Simulation summary

When the HF + GeH₃(OH) reaction yielding H₂O + GeH₃F in water (undissociated solutes at 1 mol L⁻¹ in pure water, no explicit solvent molecules) is calculated with LC-ωPBE-D3(BJ)/SMD//B3LYP-D4 (remark: checked against only a few measurements; the continuum hydrates HF too weakly), the ΔG at 25 °C is -31.5 kJ mol⁻¹.

When the Si(OH)(CH₃)(OSiH₃)₂ + HF reaction yielding CH₄ + SiF(OH)(OSiH₃)₂ in water (undissociated solutes at 1 mol L⁻¹ in pure water, no explicit solvent molecules) is calculated with PBE0-D3(BJ)/SMD//B3LYP-D4 (remark: checked against only a few measurements; the continuum hydrates HF too weakly), the ΔG at 25 °C is -120.1 kJ mol⁻¹.

When the aqueous reaction CH3C(O)OOH + H16Si10 (SMILES [SiH2]1[SiH]2[SiH2][SiH]3[SiH2][SiH]1[SiH2][SiH]([SiH2]2)[SiH2]3) → CH3COOH + H16OSi10 (SMILES O[Si]12[SiH2][SiH]3[SiH2][SiH]([SiH2][SiH]([SiH2]3)[SiH2]1)[SiH2]2) (undissociated solutes at 1 mol L⁻¹ in pure water, no explicit solvent molecules) is calculated with DLPNO-CCSD(T)/CBS//B3LYP-D4 plus ωB97M-V/SMD solvation (remark: checked against only a few measurements), the ΔG at 25 °C is -405.0 kJ mol⁻¹.

We ran r2SCAN-D4/SMD//B3LYP-D4 on the HOCl + Si(OH)₃(SiH₃) reaction yielding HCl + Si(OH)₃(OSiH₃) in water (undissociated solutes at 1 mol L⁻¹ in pure water, no explicit solvent molecules) (remark: checked against only a few measurements) and found that its ΔG at 25 °C is -454.8 kJ mol⁻¹.

When the aqueous reaction HF + Si(OH)(NH2)2(OSiH3) → SiF(OH)(NH2)2 + SiH3(OH) (undissociated molecules at 1 mol/L in pure water, no explicit solvent) is calculated with LC-ωPBE-D3(BJ)/SMD//B3LYP-D4 (remark: checked against only a few measurements; the continuum hydrates HF too weakly), the ΔG at 25 °C is -34.2 kJ mol⁻¹.

When the aqueous reaction H2O2 + Ge(SiH3)2(OSiH3)2 → H2O + Ge(SiH3)(OSiH3)3 (undissociated molecules at 1 mol/L in pure water, no explicit solvent) is calculated with PBE0-D3(BJ)/SMD//B3LYP-D4 (remark: checked against only a few measurements), the ΔG at 25 °C is -434.2 kJ mol⁻¹.

We ran PBE0-D3(BJ)/SMD//B3LYP-D4 on the aqueous reaction HF + Si(OH)3(OSiF2(OSi(OH)3)) → Si(OH)4 + Si(OH)3(OSiF3) (undissociated solutes at 1 mol L⁻¹ in pure water, no explicit solvent molecules) (remark: checked against only a few measurements; the continuum hydrates HF too weakly) and found that its ΔG at 25 °C is -13.8 kJ mol⁻¹.

When the aqueous reaction H2O + H8O6Si4 (SMILES O[Si]1(O)O[SiH2]O[SiH2]O[SiH2]O1) → Si(OH)3(OSiH2OSiH2OSiH2OH) (undissociated molecules at 1 mol/L in pure water, no explicit solvent) is calculated with r2SCAN-D4/SMD//B3LYP-D4 (remark: checked against only a few measurements), the ΔG at 25 °C is 25.2 kJ mol⁻¹.

We ran ωB97M-V/C-PCM//B3LYP-D4 on the aqueous reaction HF + H9N3O2Si3 (SMILES O[Si]1(O)N[SiH2]N[SiH2]N1) → SiF(OH)2(NHSiH2NHSiH2NH2) (undissociated solutes at 1 mol L⁻¹ in pure water, no explicit solvent molecules) (remark: checked against only a few measurements) and found that its ΔG at 25 °C is -71.4 kJ mol⁻¹.

When the conversion of SiF₃(N(SiH₃)₂) and NH₂OH into SiF₃(ONH₂) and SiH₃(NHSiH₃) in water (undissociated solutes at 1 mol L⁻¹ in pure water, no explicit solvent molecules) is calculated with ωB97M-V/C-PCM//B3LYP-D4 (remark: checked against only a few measurements), the ΔG at 25 °C is -21.6 kJ mol⁻¹.

We ran ωB97M-V/SMD//B3LYP-D4 on the CH₃C(O)OOH + GeH(OH)(GeH₃)₂ reaction yielding CH₃COOH + Ge(OH)₂(GeH₃)₂ in water (undissociated solutes at 1 mol L⁻¹ in pure water, no explicit solvent molecules) (remark: checked against only a few measurements) and found that its ΔG at 25 °C is -379.5 kJ mol⁻¹ and its reaction energy (electronic, no ZPE or thermal corrections) is -387.5 kJ mol⁻¹.

We ran LC-ωPBE-D3(BJ)/SMD//B3LYP-D4 on the CH₃C(O)OOH + GeH₂(SiH₃)₂ reaction yielding CH₃COOH + GeH(OH)(SiH₃)₂ in water (undissociated solutes at 1 mol L⁻¹ in pure water, no explicit solvent molecules) (remark: checked against only a few measurements) and found that its ΔG at 25 °C is -350.7 kJ mol⁻¹.

When the reaction H₃PO₄ + Si(OH)₃(OS(O)₂(OH)) → Si(OH)₃(OP(O)(OH)₂) + H₂SO₄ in aqueous solution (undissociated solutes at 1 mol L⁻¹ in pure water, no explicit solvent molecules) is calculated with PBE0-D3(BJ)/SMD//B3LYP-D4 (remark: checked against only a few measurements), the ΔG at 25 °C is -7.3 kJ mol⁻¹.

We ran ωB97M-V/SMD//B3LYP-D4 on the CH₃C(O)OOH + SiHF(GeH₃)₂ reaction yielding CH₃COOH + SiHF(GeH₃)(OGeH₃) in water (undissociated solutes at 1 mol L⁻¹ in pure water, no explicit solvent molecules) (remark: checked against only a few measurements) and found that its ΔG at 25 °C is -460.3 kJ mol⁻¹ and its reaction energy (electronic, no ZPE or thermal corrections) is -467.4 kJ mol⁻¹.

We ran ωB97M-V/C-PCM//B3LYP-D4 on the aqueous-phase reaction of Zr(OH)₃(OZr(OH)₃) with H₂O to give two molecules of Zr(OH)₄ (undissociated solutes at 1 mol L⁻¹ in pure water, no explicit solvent molecules) (remark: checked against only a few measurements) and found that its ΔG at 25 °C is -0.5 kJ mol⁻¹.

We ran LC-ωPBE-D3(BJ)/SMD//B3LYP-D4 on the H₂O + SiHF₂(OH) reaction yielding SiF₂(OH)₂ + H₂ in water (undissociated solutes at 1 mol L⁻¹ in pure water, no explicit solvent molecules) (remark: checked against only a few measurements) and found that its ΔG at 25 °C is -82.1 kJ mol⁻¹.

We ran r2SCAN-D4/SMD//B3LYP-D4 on the aqueous reaction SiF3(CH3) + S(O)2(OH)(OOH) → SiF3(OCH3) + H2SO4 (undissociated molecules at 1 mol/L in pure water, no explicit solvent) (remark: checked against only a few measurements) and found that its ΔG at 25 °C is -318.2 kJ mol⁻¹.

We ran DLPNO-CCSD(T)/CBS//B3LYP-D4 plus ωB97M-V/SMD solvation on the conversion of H₃PO₄ and InCl₂(SbH₂)(H₂O) to P(O)(OH)₂(OInCl₂(H₂O)) and SbH₃ in aqueous medium (undissociated solutes at 1 mol L⁻¹ in pure water, no explicit solvent molecules) (remark: checked against only a few measurements) and found that its ΔG at 25 °C is 24.3 kJ mol⁻¹.

We ran PBE0-D3(BJ)/SMD//B3LYP-D4 on the HBr + InCl₂(PH₂)(H₂O) reaction yielding PH₃ + InBrCl₂(H₂O) in water (undissociated solutes at 1 mol L⁻¹ in pure water, no explicit solvent molecules) (remark: checked against only a few measurements) and found that its ΔG at 25 °C is -57.8 kJ mol⁻¹.

We ran LC-ωPBE-D3(BJ)/SMD//B3LYP-D4 on the aqueous reaction HF + H12N4O2Si4 (SMILES O[Si]1(O)N[SiH2]N[SiH2]N[SiH2]N1) → SiF(OH)2(NHSiH2NHSiH2NHSiH2NH2) (undissociated solutes at 1 mol L⁻¹ in pure water, no explicit solvent molecules) (remark: checked against only a few measurements; the continuum hydrates HF too weakly) and found that its ΔG at 25 °C is -52.2 kJ mol⁻¹.

We ran PBE0-D3(BJ)/SMD//B3LYP-D4 on the aqueous reaction H2O + SiCl(OH)2(OSiH3) → HCl + Si(OH)3(OSiH3) (undissociated molecules at 1 mol/L in pure water, no explicit solvent) (remark: checked against only a few measurements) and found that its ΔG at 25 °C is -6.4 kJ mol⁻¹.

When the conversion of H₃PO₄ and InCl₂(AsH₂)(H₂O) to P(O)(OH)₂(OInCl₂(H₂O)) and AsH₃ in aqueous medium (undissociated solutes at 1 mol L⁻¹ in pure water, no explicit solvent molecules) is calculated with LC-ωPBE-D3(BJ)/SMD//B3LYP-D4 (remark: checked against only a few measurements), the ΔG at 25 °C is 1.4 kJ mol⁻¹.

We ran LC-ωPBE-D3(BJ)/SMD//B3LYP-D4 on the H₂O₂ + SiH₄ reaction yielding H₂O + SiH₃(OH) in water (undissociated solutes at 1 mol L⁻¹ in pure water, no explicit solvent molecules) (remark: checked against only a few measurements) and found that its ΔG at 25 °C is -413.0 kJ mol⁻¹.

When the HF + GeH₂(OH)(GeH₃) reaction yielding H₂ + GeHF(OH)(GeH₃) in water (undissociated solutes at 1 mol L⁻¹ in pure water, no explicit solvent molecules) is calculated with ωB97M-V/SMD//B3LYP-D4 (remark: checked against only a few measurements; the continuum hydrates HF too weakly), the ΔG at 25 °C is -52.5 kJ mol⁻¹ and the reaction energy (electronic, no ZPE or thermal corrections) is -49.3 kJ mol⁻¹.